Calculations on zinc-blende Ge₀.₅Si₀.₅ (F4̄3m, #216) with perturbation theory for phonon-assisted absorption (PBEsol, moved to HSE06's band edges) yield a phonon-assisted absorption coefficient at E_g + 0.2 eV and 10 K of 22.2 per cm and an absorption coefficient for phonon-assisted transitions just above the energy gap of 57.2 per cm.